Computed values

* Ag3Al in C2/c, neutral Al-on-Ag antisite (Al_Ag) (next to 9 Ag and 3 Al), 32-atom cell, Ag-rich: GGA-PBEsol (remark: doubtful) formation energy 0.20 eV
* Nb2CrIr9 in P4/mmm, neutral Nb vacancy, 48-atom cell, from the pure elements: r²SCAN formation energy 4.64 eV
* Zr2SnPtSe8 in P3m1, neutral Se vacancy (site 1 of 8), 36-atom cell, from the pure elements: PET-OMat-S (machine-learned potential) (remark: doubtful: it includes the strain energy of another functional's geometry) formation energy 2.64 eV
* LuPtSn in P31m, neutral Sn-on-Pt antisite (Sn_Pt) (next to 3 Lu and 6 Sn), 27-atom cell, from the pure elements: r²SCAN formation energy 3.33 eV
* Cs2Ca2PAs in P4mm, neutral Cs monovacancy (V_Cs) (next to 2 As, 4 Ca, 4 Cs and 4 P), 48-atom cell, from the pure elements: r²SCAN+D4 formation energy 2.08 eV
* Ba3SiO in Imma, neutral Ba monovacancy (V_Ba) (site 1 of 2), 30-atom cell, from the pure elements: HSE (remark: doubtful: it includes the strain energy of another functional's geometry) formation energy 2.18 eV
* Pd2CuSn in P4/mmm, neutral Pd monovacancy (V_Pd) (next to 4 Cu, 4 Pd and 4 Sn), 32-atom cell, from the pure elements: vdW-DF-cx (remark: doubtful: it includes the strain energy of another functional's geometry) formation energy 1.52 eV
* In8P6AsSb in Amm2, neutral In monovacancy (V_In) (next to 4 P), 32-atom cell, from the pure elements: PBEsol+D3 (remark: doubtful: it includes the strain energy of another functional's geometry) formation energy 4.24 eV
* V4Cr2Mn3 in P-3m1, neutral vanadium-on-Cr antisite, 36-atom cell, from the pure elements: r²SCAN formation energy -0.31 eV
* Nb3Cu in P4/nmm, neutral Cu-on-Nb antisite (Cu_Nb) (next to 1 Cu and 13 Nb), 32-atom cell, Cu-rich: r²SCAN+SOC (remark: doubtful: it includes the strain energy of another functional's geometry) formation energy 0.69 eV
* Dion–Jacobson layered perovskite CsBiNb2O7, neutral Cs monovacancy (V_Cs), 44-atom cell, from the pure elements: r²SCAN+D3(BJ) formation energy 5.65 eV
* Zr2Cu2GeSiP2 in P-4m2, neutral P-on-Ge antisite (P_Ge), 32-atom cell, from the pure elements: GGA-PBEsol (remark: doubtful) formation energy -0.43 eV
* Pb3CdSnS5 in Cm, neutral Pb monovacancy (V_Pb) (site 2 of 3), 30-atom cell, from the pure elements: GGA-PBEsol formation energy 1.41 eV
* Ga4Al4NP7 in Cm, neutral P monovacancy (V_P) (site 3 of 7), 32-atom cell, from the pure elements: DFT-LDA (remark: doubtful: it includes the strain energy of another functional's geometry) formation energy 3.15 eV
* Zr6FeBi2 in P31m, neutral Zr-on-Bi antisite (Zr_Bi), 27-atom cell, from the pure elements: HSE (remark: doubtful: it includes the strain energy of another functional's geometry) formation energy 2.37 eV
* Ta4AuC2P in P-6m2, neutral Au-on-Ta antisite (Au_Ta) (site 1 of 2), 32-atom cell, from the pure elements: PET-OMAD-S (machine-learned potential) formation energy 5.25 eV
* In3AlAs3Sb in Pm, neutral As-on-Al antisite, 32-atom cell, from the pure elements: r²SCAN+SOC (remark: doubtful: it includes the strain energy of another functional's geometry) formation energy 2.03 eV
* La2IrAu3Al4 in P-4m2, neutral Al-on-Au antisite (Al_Au) (5-fold site), 30-atom cell, from the pure elements: optB88-vdW (remark: doubtful: it includes the strain energy of another functional's geometry) formation energy 0.98 eV
* CsSnFBr2 in P-1, neutral Br monovacancy (V_Br) (site 1 of 2), 30-atom cell, from the pure elements: GGA-PBEsol (remark: doubtful: it relaxed to a cell whose proportions differ from the given one's by over 8%) formation energy 3.00 eV
* Ge2Si in P21, neutral Ge monovacancy (V_Ge) (site 4 of 4), 24-atom cell, Si-rich: mBEEF (remark: doubtful: it includes the strain energy of another functional's geometry) formation energy 2.96 eV
* Mg2STe in R3m, neutral native S interstitial (S_i), 64-atom cell, from the pure elements: MACE-MPA-0 (machine-learned potential) formation energy 0.40 eV
* Se in P212121, neutral Li interstitial, 32-atom cell, from the pure elements: r²SCAN+D3(BJ) formation energy -1.32 eV
* Ge6SnSe8, neutral Se monovacancy (V_Se) (next to 2 Ge and 1 Sn) in a sheet, 30-atom cell, from the pure elements: GGA-PBEsol formation energy 1.30 eV
* Ca2RhPd3Ge4 in P-4m2, neutral Pd vacancy (4-fold site), 40-atom cell, from the pure elements: mBEEF (remark: doubtful: it includes the strain energy of another functional's geometry) formation energy 2.10 eV
* ZrNi4Ga in F-43m, neutral Ni monovacancy (V_Ni), 24-atom cell, from the pure elements: HSE (remark: doubtful: it includes the strain energy of another functional's geometry) formation energy 0.95 eV
* Sr4Bi2O in P21/m, neutral Sr monovacancy (V_Sr) (site 2 of 3), 28-atom cell, from the pure elements: r²SCAN+D3(BJ)-ATM (remark: doubtful: it includes the strain energy of another functional's geometry) formation energy 3.77 eV
* CsRbMg2Bi2 in P4mm, neutral Rb monovacancy (V_Rb), 24-atom cell, from the pure elements: r²SCAN+D3(BJ)-ATM formation energy 1.91 eV
* Ba2CaPt7Al2 in R-3m, neutral Pt-on-Al antisite (Pt_Al), 48-atom cell, from the pure elements: r²SCAN (remark: doubtful) formation energy 2.03 eV
* Ga3AlSb4 in Pm, neutral Sb monovacancy (V_Sb) (site 2 of 4), 32-atom cell, from the pure elements: GGA-PBEsol formation energy 2.73 eV
* AuAg6In2 in C2/m, neutral In vacancy, 36-atom cell, from the pure elements: DFT-LDA (remark: doubtful: it includes the strain energy of another functional's geometry) formation energy 2.01 eV
* W3MoRu12 in Pmm2, neutral B interstitial (B_i), 32-atom cell, from the pure elements: BEEF-vdW (remark: doubtful: it includes the strain energy of another functional's geometry) formation energy 0.39 eV
* SrCaAl4O8 in Imm2, neutral native Al interstitial (Al_i), 42-atom cell, from the pure elements: HSE formation energy 4.22 eV